Simulation summary

compound	case	theory	remark	result
reaction Mo((CH3)3CN)2(N(CH3)2)2* → Mo((CH3)3CN)(N(CH3)2)2* + (CH3)3CN* on Mo(110) precovered with 2.3 (CH3)3CN per nm²	simulation cell of 1.75 nm² in the surface plane	harmonic transition-state theory on optB88-vdW//rev-vdW-DF2	the same calculation in rev-vdW-DF2 missed its lab check on clean surfaces' barriers; may be too fast, as any rise to the separated fragments isn't counted	log10 of the forward rate constant in s⁻¹ (200 °C) 1.7; log10 of the forward rate constant in s⁻¹ (300 °C) 3.6; log10 of the forward rate constant in s⁻¹ (400 °C) 5.0
amorphous 4:1:1 indium-gallium-zinc oxide	O atom (bonded to 4 In; 3.46 Å from the defect) at interstitial H (charge -1; as a hydroxyl; nearest metals Zn at 2.4 Å, In at 2.5 Å, Zn at 2.7 Å, In at 2.8 Å and In at 3.0 Å)	LAK on r2SCAN geometries	such values missed their lab check; a learned potential made the glass; it may ionize in a larger cell; metals trap two of the electrons, and in HSE06 such forms are almost never as stable as charge +1; the sign means little, as η is near 1	quadrupole coupling C_Q of ¹⁷O -1.75 MHz
Ge–Si bond oxidation in GeH(SiH3)(OH)-SiH3 (SiGe model cluster) by aqueous ClO⁻	3 additional explicit water molecules, 1 M etchant, stepwise oxidation	ωB97M-V/SMD//B3LYP-D4	this method missed its lab check	Gibbs energy of the reactant complex relative to the separated reactants (25 °C) 21.6 kJ/mol; Gibbs energy of the first transition state relative to the separated reactants (Si-O forms, 25 °C) 39.9 kJ/mol; Gibbs energy of the intermediate relative to the separated reactants (with the bond whole, 25 °C) 32.2 kJ/mol; Gibbs energy of the second transition state relative to the separated reactants (Ge-O forms, Ge-Si breaks and O-Cl breaks, 25 °C) 44.9 kJ/mol; Gibbs energy of the product complex relative to the separated reactants (25 °C) -410.1 kJ/mol
Si(001) surface covered with Si4O5N2	Si dangling bond (backed by three Si, a model of the Pb1 centre) with Al in place of the Si near the interface, located in Si, interface 2 at a distance of 1.1 Å	TASK	one site in one model; a metastable level in HSE06; the same calculation in HSE06 missed its lab check	transition level above valence band of Si (+2/+1) 0.60 eV
monoclinic Hf0.5Zr0.5O2 (P21/c) alloyed with Sc and V at 9.38% and 9.38% of the metal sites, respectively	zero stress, one Hf13Zr13Sc3V3O64 special quasirandom structure (SQS)	HSE06 on r2SCAN+rVV10 geometries	not checked against measurements	energy relative to the polar Pca21 phase -51.6 meV per formula unit
reaction RuCp2* → Ru(Cp)* + (Cp)* on Ru(0001) precovered with 3.8 CO per nm²	simulation cell of 1.59 nm² in the surface plane	r2SCAN+rVV10//rev-vdW-DF2	the same calculation in rev-vdW-DF2 missed its lab check on clean surfaces' barriers; any barrier to entering the layer is left out; the saddle is mainly another motion than the bond's breaking	energy of the transition state relative to the gas-phase reactant -0.42 eV
polar Pca2₁ phase of Hf0.5Zr0.5O2 with 6.25 cat.% Mg and compensating vacancies on 3.12% of O sites	(111)-oriented film at -2% biaxial strain, single Hf15Zr15Mg2O62 special quasirandom structure	r2SCAN+rVV10	not checked against measurements	lattice constant a 5.188 Å; lattice constant b 5.020 Å; lattice constant c 5.038 Å
rearranged form of amorphous Si3N4 with F and NH	one impact of a neutral 50 eV Ar atom, incident along the normal, on a line that passes 0.33 Å from H 1.0 Å below the top and 0.78 Å from N 1.8 Å below the top, slab at 0 K, depths below the host's highest atom, negative above it	r2SCAN molecular dynamics	one trajectory, not a mean; a learned potential made the glass	kinetic energy of the slab (at 0.8 fs) 0.00 eV; kinetic energy of the slab (at 5 fs) 0.00 eV; kinetic energy of the slab (at 9.2 fs) 0.02 eV; kinetic energy of the slab (at 13.5 fs) 1.17 eV; kinetic energy of the slab (at 16.9 fs) 5.72 eV; kinetic energy of the slab (at 18.4 fs) 7.64 eV
Cl dopant at the O site of amorphous Ga-Zn-O with cation ratio Ga:Zn = 1:5	on a host O site, original nearest neighbours Ga (1.82 Å), Ga (1.84 Å) and Zn (1.98 Å)	HSE06 (relaxed in HSE06)	a learned potential made the glass; not checked against measurements; one site in one model	Fermi level, counted upwards from the conduction band minimum, at which the ion takes two electrons and parts into a neutral O vacancy and a distant ion (charge +1) -0.07 eV
bond scission in adsorbed Ti(CH3) yielding Ti(CH2)* + H* on the Si/Ti-terminated (131) plane of the C54 polymorph of TiSi2 (Miller indices for a < b < c)	-	r2SCAN+rVV10//rev-vdW-DF2	this method puts whole depositions too far uphill	reaction energy (each species adsorbed separately) 0.57 eV
a shorted capacitor of polar (Pca21) Hf0.5Zr0.5O2 (001) between O-ended RuO2(100) electrodes	8 cation planes thick, ordered alloy, rutile RuO2 strained to fit the film, abrupt single-domain model, polarization counted from cubic fluorite, with 1/2 O added for each outermost cation at its top interface	RPBE on r2SCAN+rVV10 geometries	not checked against measurements; sensitive to spin	difference between the polarities in the two interfaces' mean electron barrier (polarized up minus down) 0.63 eV
1L-SnTe in the SnS-type phase	at -2% biaxial strain, in a form that is relaxed from a start with the two planes slid opposite ways, and the metals close together between the chalcogens, on the polar form's lattice	r2SCAN+rVV10	not checked against measurements	energy relative to the polar form 129.18 meV per 4-atom cell
SiI2OCH(CH2N(CH3)2)(CH3) adsorbed on Ni/Si-terminated NiSi(111) precovered with 10.4 O per nm²	simulation cell of 1.54 nm² in the surface plane	rev-vdW-DF2	the surface itself rearranges; the layer rearranges into a lower form than its reference; an adsorbed state may be short-lived; may include a further rebuilding of the surface	shortest bond from adsorbate N to surface Si 2.10 Å; shortest bond from adsorbate Si to surface Si 2.39 Å; longest C-C bond length within the adsorbate 1.54 Å; longest C-N bond length within the adsorbate 1.53 Å; C-O bond length within the adsorbate 1.44 Å; O-Si bond length within the adsorbate 1.65 Å
amorphous In-Zn oxide (In:Zn = 1:3)	Zn atom (bonded to 4 O at 1.88 to 1.96 Å), defect-free, quenched sample 6	LAK on r2SCAN geometries	such values missed their lab check; a learned potential made the glass; the sign means little, as η is near 1	quadrupole coupling C_Q of ⁶⁷Zn -14.9 MHz
acid hydrolysis of the Cd–S bond in the CdS cluster model Cd(OH)(H2O)2-SH by aqueous H3O⁺	hydrolysis in 1 M etchant with 3 extra explicit solvent waters	ωB97M-V/SMD//B3LYP-D4	this method missed its lab check; includes the metal's uptake of water; the metal may hold too few waters	electronic energy of the reactant complex relative to the separated reactants -127.9 kJ/mol; electronic energy of the transition state relative to the separated reactants (2 Cd-O bonds form and Cd-S breaks) -71.9 kJ/mol; electronic energy of the product complex relative to the separated reactants -78.8 kJ/mol
amorphous In-Ga mixed oxide with a molar In-to-Ga ratio of 1:5	O atom (bonded to 1 In and 2 Ga; to 2 In and 1 Ga without the defect; 2.33 Å from the defect) at interstitial H (charge -1; as a hydroxyl; nearest metals Ga at 2.2 Å, In at 2.6 Å, Ga at 2.8 Å, Ga at 2.8 Å and Ga at 3.1 Å)	DFT-r2SCAN	such values missed their lab check; a learned potential made the glass; metals trap two of the electrons, and in HSE06 such forms are almost never as stable as charge +1; includes a lasting rearrangement of the glass	quadrupole coupling C_Q of ¹⁷O 3.89 MHz; field-gradient asymmetry η 0.89